Computed values

4H-SiC [P63mc], Mg on Si's site next to N on C's site, 4H polytype, charge 0, spin 1/2, on the hexagonal site of C and the quasi-cubic site of Si, about C1 symmetry, nucleus: C with 3 Si at 1.82 to 1.83 Å and 1 Mg at 2.08 Å, 3.4 Å from the atom with the most spin by DD-PBE0 on HSE06 geometries → isotropic ¹³C hyperfine coupling a 6.75 MHz, axial ¹³C hyperfine coupling b (A∥ = a + 2b) 5.16 MHz, net spin on the atom (in its Voronoi cell) 0.049 electrons
cubic diamond (carbon), substitutional Cr (Cr(C)), charge 0, spin 1, about Td symmetry, nucleus: C with 3 C at 1.50 to 1.51 Å and 1 Cr at 1.78 Å, 1.78 Å from the atom with the most spin, mean of 4 alike by DFT-HSE06 → isotropic ¹³C hyperfine coupling a -20.0 MHz, axial ¹³C hyperfine coupling b (A∥ = a + 2b) -0.81 MHz, net spin on the atom (in its Voronoi cell) -0.034 electrons, net s spin on the atom (in its PAW sphere) -0.007 electrons, net p spin on the atom (in its PAW sphere) -0.051 electrons